Simulation summary

At the r2SCAN on r2SCAN+rVV10 geometries level, an O atom (in HO2; bonded to H and O; donating an H bond to N) of reacted O2 (turned into HO2 (with H from the slab, on Si)) on β-Si3N4(0001) with 6.0 Si-H and 6.0 NH per nm² (coverage 0.67 per nm²) (remark: other products may be lower) shows an initial-state Bader charge of O (no core hole) of -0.62 e. At the r2SCAN+rVV10 level, the etch step (*O)3Si(OH) + H2O(g) → (*O)2Si(OH)2 + *OH (H2O breaking the Si-O back bond) on hydroxylated α-quartz SiO2(10-10) with 7.6 vicinal silanols nm⁻² (1.31 nm² cell) shows a calculated thin-slab energy gap before the reaction step, taking surface states into account of 6.44 eV, a calculated transition-state bandgap of the thin slab with surface states of 6.10 eV and a calculated band gap of the thin slab with adsorbed products, including surface states of 6.37 eV. At the LAK on r2SCAN geometries level, an In atom (bonded to 5 O; 3.96 Å from the defect) at an O vacancy holding one H (charge +1; as H on metal; the missing O was bonded to 3 In and 1 Ga; nearest metals Ga at 1.9 Å, In at 2.3 Å, In at 2.5 Å, In at 2.8 Å and In at 3.5 Å) in a-InGaZnO (In:Ga:Zn = 10:1:1) (remark: such values missed their lab check, which had only other elements; a learned potential made the glass) shows an indium-115 quadrupolar coupling C_Q of 227 MHz. At the r2SCAN+rVV10 level, the reaction C-C + HBr → C-Br + H-C of one molecule with one C-C bond in hydrogenated a-C containing 36 atom % H (C96H54 supercell) (at one 1.58 Å bond picked for a low transition state, with the attacked C bonded to 1 H and 2 C, and the leaving C to 4 C at angles of 91°, 113° and 133° to the bond) (remark: the glass is a bond-switching model; the highest of 2 saddles) shows a transition-state ΔZPE with respect to the free molecule and the bare glass of -0.04 eV. According to HISS, S_O in rutile stannic oxide (net spin 1 μB at charge +1 and 0 μB at charge 0) (remark: one charge is never the lowest (negative U); such values missed their lab check) has an emission FWHM at 0 K for electron capture in charge state +1 of 0.46 eV and a PL band width W(0 K) for hole capture by the 0 state of 0.45 eV. According to r2SCAN meta-GGA, a Ga atom (with a share of the trapped electrons; neighbours O at 1.89, 1.91 and 2.04 Å; nearest metal In at 2.59 Å; 2.1 Å from the defect) at an O vacancy (charge 0; the missing O was bonded to 3 In and 1 Ga; nearest metals In at 1.7 Å, Ga at 2.1 Å, In at 2.3 Å, In at 2.4 Å and Ga at 3.0 Å) in non-crystalline In-Ga oxide of metal composition In:Ga = 1:2 (remark: such values missed their lab check; a learned potential made the glass; the sign means little, as η is near 1) has a C_Q(⁷¹Ga) of -22.9 MHz and a quadrupolar asymmetry parameter η_Q of 0.94. At the HSE06 on r2SCAN+rVV10 geometries level, an In2SSe bilayer of GaSe-type layers in AbbA BccB stacking, the lower layer S-In-In-Se and the upper Se-In-In-S from the bottom (sites lettered from the bottom, anions in capitals) (remark: not checked against measurements) shows a calculated band gap E_g of 2.03 eV. At the r2SCAN meta-GGA level, Re_Hf in zircon-type hafnium orthosilicate shows a net atomic charge of Re from Bader analysis, defect charge state +3 of 3.10 e, a net atomic charge of Re from Bader analysis, defect charge state +2 of 2.91 e, a net atomic charge of Re from Bader analysis, defect charge state +1 of 2.68 e, a net atomic charge of Re from Bader analysis, defect charge state 0 of 2.37 e, a net atomic charge of Re from Bader analysis, defect charge state -1 of 1.97 e and a net atomic charge of Re from Bader analysis, defect charge state -2 of 1.29 e.